Simulation summary

In4NSb2As (space group Cm) | optB88-vdW (remark: doubtful: it includes the strain energy of another functional's geometry) | E_f 0.0 eV atom⁻¹
W4VRu (space group P4/mmm) | SevenNet-0 (machine-learned potential) | E_f -0.1 eV atom⁻¹
SnPbScI7 (space group Cm) | r2SCAN | E_f -1.1 eV atom⁻¹
PbGe13 (space group I-4m2) | r2SCAN | E_f 0.1 eV atom⁻¹
Cs3OI (space group Pm-3m) | revTPSS | E_f -1.3 eV atom⁻¹
Ta3Fe3Ni3Al2Ga (space group Imm2) | MS-PBEl (remark: doubtful: it includes the strain energy of another functional's geometry) | E_f -0.4 eV atom⁻¹
Pb3ZnSe2Te2 (space group Amm2) | PBEsol | E_f -0.4 eV atom⁻¹
CdZnSi2Sb4 (space group I-4) | HSE06 | E_f 0.0 eV atom⁻¹
InGaSbAs (space group P4/nmm) | LDA (remark: doubtful: it includes the strain energy of another functional's geometry) | E_f 0.0 eV atom⁻¹
Al4BP5 (space group R3m) | HSE06 | E_f -0.5 eV atom⁻¹
TaNb3S8 (space group R3m) | rVV10 | E_f -1.2 eV atom⁻¹
PtAu (space group P-3m1) | HSE06 | E_f 0.0 eV atom⁻¹
Pb2HfOS3 (space group Immm) | LAK | E_f -1.6 eV atom⁻¹
K3H2F (space group I4/mmm) | SevenNet-0 (machine-learned potential) | E_f -1.0 eV atom⁻¹
ordered Hg0.5Cd0.5Se (space group R3m) | r2SCAN | E_f -0.5 eV atom⁻¹
AuVO3 (space group Cm) | r2SCAN | E_f -1.6 eV atom⁻¹